Calculations on Cu$_2$WTi$_3$ (P4/mmm, No. 123) with EAM (force field) (remark: doubtful: it relaxed to a cell whose proportions differ from the given one's by over 8%) yield a B$_0$ of 141 GPa.
With MACE-MPA-0 (machine-learned potential), we obtain for NiCoRh$_4$Mo$_2$ (Ima2, No. 46) a B$_0$ of 277 GPa.
With PET-OMat-S (machine-learned potential), we obtain for ZnPt$_4$Co (P4/mmm, No. 123) a B$_0$ of 201 GPa.
With DFT (PBEsol), we obtain for Pd$_7$Nb (I4/mmm, No. 139) a B$_0$ of 211 GPa.
Calculations on Hf3Zr3GaSb2 (P-62m) with PET-OMAD-S (machine-learned potential) yield a B$_0$ of 110 GPa.
Calculations on Al$_4$CuIr$_3$ (P4/mmm, No. 123) with DFT (PBEsol) yield a B$_0$ of 211 GPa.
Calculations on Zn$_4$P$_2$BrCl (I-4, No. 82) with DFT (r2SCAN) yield a B$_0$ of 49 GPa.
With DFT (PBEsol), we obtain for K$_5$RbP$_2$ (P3m1, No. 156) a B$_0$ of 15 GPa.
With PET-OMat-S (machine-learned potential), we obtain for SnSr$_2$SbP (Cm, No. 8) a B$_0$ of 33 GPa.
Calculations on CaNb2O6 (C2/m) with PET-MAD-S 1.6+D3(BJ) (machine-learned potential) yield a B$_0$ of 100 GPa.
With DFT (PBEsol), we obtain for Cu$_5$AgNi (I4mm, No. 107) a B$_0$ of 165 GPa.
Calculations on SrCaSb (I4/mmm) with MACE-MPA-0 (machine-learned potential) yield a B$_0$ of 34 GPa.
With PET-MAD-S 1.6 (machine-learned potential), we obtain for Sc5Ru4Rh (P4/mmm) a B$_0$ of 128 GPa.
Calculations on Al$_2$CuAg$_2$ (R-3m, No. 166) with DFT (PBEsol) yield a B$_0$ of 115 GPa.
Calculations on Ca2BiSbSe4F2 (Imma) with SevenNet-l3i5+D3(BJ) (machine-learned potential) yield a B$_0$ of 58 GPa.
With MACE-MPA-0 (machine-learned potential), we obtain for Ni7PdCu2Ag2 (P1) a B$_0$ of 149 GPa.
Calculations on AgPdCa (Imma, No. 74) with hybrid DFT (HSE06) yield a B$_0$ of 73 GPa.
With DFT (PBEsol), we obtain for ZnSc$_4$ (I4/mmm, No. 139) a B$_0$ of 61 GPa.
Calculations on Hg$_3$Pb$_2$SnCa$_3$O$_6$Cl$_6$ (Cm, No. 8) with DFT (PBEsol) yield a B$_0$ of 47 GPa.
Calculations on Lu$_4$Ca$_3$O$_9$ (R3, No. 146) with SevenNet-l3i5 (machine-learned potential) yield a B$_0$ of 124 GPa.
Calculations on Rh$_4$Zr$_4$Sb$_3$As (P-43m, No. 215) with hybrid DFT (HSE06) yield a B$_0$ of 157 GPa.
With DFT (PBEsol), we obtain for CaSr$_3$Se$_4$ (Pm-3m, No. 221) a B$_0$ of 47 GPa.
With DFT (PBEsol), we obtain for Al$_4$PtRh$_3$ (P4/mmm, No. 123) a B$_0$ of 209 GPa.
Calculations on Ir$_8$V (I4/mmm, No. 139) with DFT (PBEsol) yield a B$_0$ of 371 GPa.